compound, space group, case, method, surface formation energy [J/m2]
dimolybdenum pentoxide, "I-4, tetragonal", (110) surface, r2SCAN+U, 0.7